First-principles data

Ti4Zr2CoRh5 [I4/mmm]; DFT-PBEsol; N(E) within ~0.4 eV of EF: 0.881 states/eV per atom; spin polarization around the Fermi energy: 4.99 %; largest single-site spin moment (m_max): 0.584 Bohr magnetons; energy of mixing ΔE_mix (reference states: Ti₂ZrCo₃ and Ti₂ZrRh₃, both in space group P4/mmm): 1.737 meV per atom
Au₅Ag [Amm2, no. 38]; DFT-PBEsol (remark: doubtful); N(E) within ~0.4 eV of EF: 0.309 states/eV per atom
ordered Ta₀.₅Nb₀.₅W₇ [Cmmm, no. 65], Ta_{W}⁰ (site 2 of 6), 32-atom simulation cell; DFT-r2SCAN; N(E) within ~0.4 eV of EF: 0.366 states/eV per atom
Nb₂Ni₃Si [P6₃/mmc, no. 194], v_{Nb}⁰, 36-atom simulation cell; DFT-r2SCAN; N(E) within ~0.4 eV of EF: 1.050 states/eV per atom
V2W3CN4 [Amm2], P substituting for N (site 3 of 4), 1 in 20; DFT-r2SCAN; N(E) within ~0.4 eV of EF: 0.373 states/eV per atom
CaLaGaSi [Amm2, no. 38], Sn_{Si}, substituted fraction x = 1/7; HSE12s; N(E) within ~0.4 eV of EF: 0.408 states/eV per atom
Ti₅SiCN₃ [Imm2, no. 44]; DFT-r2SCAN; N(E) within ~0.4 eV of EF: 0.423 states/eV per atom; largest normal-mode wavenumber at the simulation cell's Brillouin-zone center: 644.0 cm-1
Zr₃SiO [Cmcm, no. 63], Pb_{Zr} (site 2 of 2), with 8.33% lead; DFT-r2SCAN; N(E) within ~0.4 eV of EF: 0.472 states/eV per atom
ScZnVO4 [Imma], N substituting for O (next to 2 Sc, 1 V and 1 Zn), 1 in 16; r2SCAN+D3(BJ)-ATM (remark: doubtful: the cells may differ in a second way, such as a distortion that only some of them made, so their differences needn't come from the stated change); N(E) within ~0.4 eV of EF: 0.083 states/eV per atom
Ti₇Cu₃Al₄ [P4mm, no. 99], Sn_{Al} (site 2 of 4), with 12.5% tin; DFT-r2SCAN; N(E) within ~0.4 eV of EF: 0.914 states/eV per atom
La₂Au₂Cu₃Pt [Cm, no. 8]; DFT-PBEsol; N(E) within ~0.4 eV of EF: 0.454 states/eV per atom; energy of mixing ΔE_mix (reference states: LaAuCu₂ and LaAuPt₂, both in space group Cmcm): -52.40 meV per atom
SrPdIn [Pnma, no. 62]; DFT-PBEsol; N(E) within ~0.4 eV of EF: 0.523 states/eV per atom